Computed values

V3CrAl5 (Imm2, orthorhombic); LDA (remark: doubtful: it includes the strain energy of another functional's geometry); energy relative to the composition-weighted average of V4Al5 and Cr4Al5 in their I4/mmm forms 10.90 meV/atom